tetragonal NbP (niobium monophosphide) in I4<sub>1</sub>md, unsupported (112) film with a thickness of 0.66 nm, made, 6-atomic-layer slab, asymmetrically terminated, topmost layer Nb, 300 K, J ∥ [1-10] / PBEsol on rescaled r2SCAN geometries (remark: not checked against measurements; functionals differ widely on its moments) / Sharvin conductance per unit width with E<sub>F</sub> shifted by -0.2 eV 3.38 G₀/nm / Sharvin conductance per unit width with E<sub>F</sub> shifted by -0.1 eV 3.48 G₀/nm / Sharvin conductance per unit width with E<sub>F</sub> shifted by +0.1 eV 4.13 G₀/nm / Sharvin conductance per unit width with E<sub>F</sub> shifted by +0.2 eV 4.36 G₀/nm
reaction N2H4* → NH2NH* + H* on Ru(0001) precovered with 0.6 cymene per nm², 1.59 nm² cell, cymene: p-cymene / rev-vdW-DF2 (remark: not checked against measurements) / ΔE<sub>rxn</sub> (species adsorbed separately) -0.78 eV
reaction HfOI<sub>2</sub>(g) → HfI<sub>2</sub>(g) + O(g) / ωB97M-V//ωB97X-D3(BJ) (remark: not checked against measurements; spin-contaminated) / BDE at 0 K 7.32 eV
cubic InP (indium monophosphide) in F-43m, C substituting for In at the P core of a 30° Shockley partial, Burgers vector 1/6⟨112⟩, line along ⟨110⟩, glide plane (111), core structure: glide set, with its core atoms paired along the line, one defect per 16.7 Å of line / DFT-r2SCAN (remark: this method missed its lab check in Si) / defect–dislocation interaction energy at E<sub>F</sub> = E<sub>g</sub>/2 above the VBM, attraction counted as positive, charge 0 at the core and +1 in bulk 1.01 eV / defect–dislocation interaction energy at defect charge q = +1, with attraction counted as positive 0.52 eV / defect–dislocation interaction energy at defect charge q = 0, with attraction counted as positive 1.22 eV / defect–dislocation interaction energy at defect charge q = -1, with attraction counted as positive 1.56 eV
a-InGaZnO (In:Ga:Zn = 1:3:2), O atom (neighbours Ga at 1.82 Å (which has 3 O), In at 2.08 Å (5 O), In at 2.14 Å (6 O); 3.2 Å from the defect) at an O vacancy holding one H (charge 0; as H on metal; the missing O was bonded to 1 In, 1 Ga and 1 Zn; nearest metals Zn at 1.8 Å, Ga at 1.8 Å, In at 2.5 Å, Ga at 3.1 Å and Zn at 3.2 Å) / DFT-r2SCAN (remark: a learned potential made the glass; this form is never the stable one in HSE06) / s-projected atomic spin population (PAW sphere) 0.005 electrons / atomic p spin population (PAW sphere) 0.045 electrons
hydroxylated α-Al<sub>2</sub>O<sub>3</sub>(0001) with a bridging OH density of 15.3 nm⁻², band of the O-H stretch of weakly hydrogen-bonded OH bonded to two Al and Mo (one mode per cell) at the reacting site after the step O-H* + O-MoF5* → (O)2MoF4* + HF (earlier: MoF6 binds at O-H and loses F as HF), A<sub>cell</sub> = 1.4 nm² / DFT-PBEsol (remark: the product may have lower forms) / mean bond length ⟨r⟩ of the stretching bonds 0.976 Å
adsorbed CH<sub>3</sub>CH<sub>2</sub>CH<sub>2</sub>C on Si-terminated Mo<sub>3</sub>Si(110) / r2SCAN+rVV10//rev-vdW-DF2 (remark: the same calculation in rev-vdW-DF2 missed its lab check) / ΔE<sub>form</sub> (ref. CH<sub>4</sub>(g) and H<sub>2</sub>(g)) 3.33 eV
GaN in P63mc, wurtzite structure / DFT-PBEsol / length of lattice vector a 3.186 Å / c lattice constant 5.190 Å